[r2SCAN+rVV10//rev-vdW-DF2] gaseous Zn2Br4 in the saturated vapor over solid ZnBr2, framework structure, space group I41/acd, Z = 16 per primitive cell (remark: the same calculation in rev-vdW-DF2 missed its lab check on differences between like compounds; melting and decomposition are ignored): gas-phase mole fraction at the 1 Torr saturation temperature = 0.024
[r2SCAN-D4//rev-vdW-DF2] gaseous La2(OtBu)2(C5H5)4 in the saturated vapor over solid La2(OtBu)2(C5H5)4, molecular crystal, space group P21/c, Z = 2 in the primitive cell, hypothetical structure based on the Er analogue (remark: the same calculation in rev-vdW-DF2 missed its lab check on differences between like compounds; melting and decomposition are ignored; this method overstates metal-organics' vapor pressures, on average over tenfold; a very soft mode may overstate the entropy and pressure): gas-phase mole fraction at the 1 Torr saturation temperature = 0.97
[r2SCAN+rVV10//rev-vdW-DF2] gaseous Ti2(C8H14NO2)2(OiPr)6 in the saturated vapor over solid Ti2(C8H14NO2)2(OiPr)6 (C8H14NO2 has SMILES COCCN=C(C)C=C(C)[O-]), molecular crystal, space group P-1, 1 formula unit per primitive cell, hypothetical packing copied from the Zr analogue (remark: the same calculation in rev-vdW-DF2 missed its lab check on differences between like compounds; melting and decomposition are ignored; a very soft mode may overstate the entropy and pressure): gas-phase mole fraction at the 1 Torr saturation temperature = 1.3e-08
[PBE0-D4//rev-vdW-DF2] gaseous GaC9H23N2O in the saturated vapor over solid Ga2(C7H17N2O)2(Me)4 (C7H17N2O has SMILES CN(C)CC([O-])CN(C)C), molecular crystal, sp. gr. P-1, primitive cell with 1 formula unit, packing borrowed from the In analogue (hypothetical), fully ordered model of a disordered crystal (remark: the same calculation in rev-vdW-DF2 missed its lab check on differences between like compounds; melting and decomposition are ignored; this method overstates metal-organics' vapor pressures, on average over tenfold): gas-phase mole fraction at the 1 Torr saturation temperature = 0.93